First-principles data

According to HSE06, RbUO3Cl [P21/m] has a theoretical least direct gap of 3.82 eV, a theoretical band gap with spin-orbit coupling of 3.23 eV and a theoretical least direct gap with spin-orbit coupling of 3.23 eV.
At the r2SCAN level, tetragonal RuCr₂V₃ [P4/mmm, No. 123] shows an interband ε2 (3 eV) of 31 and an interband ε2 (5 eV) of 10.
According to r2SCAN, monoclinic NpLa₂TlO₈ [P2/m, No. 10] has an electron density of states mass of 12 m_e, an effective density of conduction states at 300 K of 1e+21 per cm³, a distance to the next conduction band of 0.62 eV, a hole mass of 2.0 m_e, a hole density of states mass of 2.0 m_e and an effective density of valence states at 300 K of 7e+19 per cm³.
According to r2SCAN, monoclinic Cu₇RaK₃S₆ [C2/m, No. 12] has a field gradient Vzz (Ra) of 0.81 ×10²¹ V/m² and a field gradient's asymmetry (Ra) of 0.58.
According to r2SCAN, tetragonal ordered Hf₀.₅Zr₀.₅O₂ [I4₁md, No. 109] has a field gradient Vzz (Hf) of 15.2 ×10²¹ V/m², a field gradient's asymmetry (Hf) of 0.94, a quadrupole coupling size (Hf) of 1236 MHz, a highest NQR line (Hf) of 240 MHz, a field gradient Vzz (Zr) of 7.47 ×10²¹ V/m² and a field gradient's asymmetry (Zr) of 0.58.
At the r2SCAN level, triclinic Mo₂NpLi₂O₁₀ [P-1, No. 2] shows an electron density of states mass of 7.4 m_e, an effective density of conduction states at 300 K of 5e+20 per cm³, a distance to the next conduction band of its spin of 0.03 eV, a distance to the conduction bottom of the other spin of 0.33 eV, a hole density of states mass of 27 m_e and an effective density of valence states at 300 K of 3.6e+21 per cm³.
According to r2SCAN, MgPt2In4 [R-3m] has a formation energy of -0.5 eV/atom.
At the r2SCAN+rVV10 level, rhombohedral MgLi₃K₃I₈ [R-3m, No. 166] shows a mean Bader charge (K) of 0.82 e, a mean Bader charge (Li) of 0.91 e, a mean Bader charge (Mg) of 1.68 e and a mean Bader charge (I) of -0.86 e.
At the r2SCAN+rVV10 shifted to the HSE06 gap level, monoclinic C₁₀H₈CoN₁₄ [C2/c, No. 15] shows an onset of direct absorption at 1 per μm of 3.89 eV, a theoretical onset above band gap of 0.42 eV, an onset of direct absorption at 10 per μm of 3.93 eV, a direct absorption at 589 nm of 0.00 per μm and an efficiency of an ideal solar cell 0.5 μm thick by direct absorption of 0.3 %.
At the GW (G0W0 from HSE06) level, tetragonal TiMgN₂ [I4₁/amd, No. 141] shows a theoretical band gap of 0.9 eV.
At the r2SCAN+U level, orthorhombic CaNiMnO₉P₂ [Pnma, No. 62] shows a magnetic moment of 0.1 μB/atom.
According to r2SCAN, rhombohedral Sc₈CS₃ [R-3m, No. 166] has a volume of 20 Å³/atom.